DFT results

[TM] B2Mo2Zr (I4/mmm): formation energy = -0.5 eV/atom
[HISS] AsCuPd (P4/nmm), constrained to the RhPdAs lattice: density of states within about 0.2 eV of the Fermi level = 0.347 states/eV per atom
[HSEsol] CGe3HfSi3 (Pmm2): lowest optical phonon at the zone centre (negative if imaginary) = 22.11 cm⁻¹
[optB86b-vdW] TaNi5 (Cmmm): density of states within about 0.2 eV of the Fermi level = 0.790 states/eV per atom
[DFT (PBEsol)] CdSe2Te3Zn4 (R3m): formation energy = -0.5 eV/atom
[PET-OMAD-S (machine-learned potential)] Cd2S2Se3Zn3 (R3m), (11-20) biaxial strain, ε = -1% (remark: without LO-TO splitting): highest zone-center phonon = 326 cm-1
[MACE-MPA-0 (machine-learned potential)] Ta2Mo3 (Fmmm) (remark: without LO-TO splitting): highest zone-center phonon = 237 cm-1
[r2SCAN+SOC] Al6Ge2Ru (P-62m): volume = 16 Å³/atom